DFT-PBEsol run on B3 ZnO(110) slab, 6.4 Å thick finished: ionization potential = 6.03 eV [measured: ZnO (P63mc): ionisation energy 7.82 eV (photothreshold)]
PET-MAD-S 1.6+D3(BJ) (machine-learned potential) run on Sn2S3Se (space group P3m1), neutral Se vacancy defect, 24-atom supercell, elemental reference states finished: formation energy = 1.73 eV
DFT-PBE run on AgAlSSe(010) slab (space group Cc), 12.5 Å thick finished: surface energy = 0.34 J/m²
DFT-PBE run on Cd2Hg2Mg3ZnSe8 (space group Cm) finished: hole mass (harmonic mean over directions) = 0.229 m_e, energy of mixing from CdHgZn2Se4 and CdHgMg2Se4 in the Pmm2 structure = 1.304 meV/atom